According to r2SCAN meta-GGA, Li7Fe2N3 (#191) has a net magnetization of 0.00 μ_B/atom.
According to r2SCAN meta-GGA, Mg2BeN2 (#14) has a net magnetization of 0.00 μ_B/atom.
According to r2SCAN+rVV10, strontium zirconium selenide (#148) has a net magnetization of 0.00 μ_B/atom.
According to DFT (PBE), Cs2TiS3 (Cmcm) has a net magnetization of 0.00 μ_B/atom.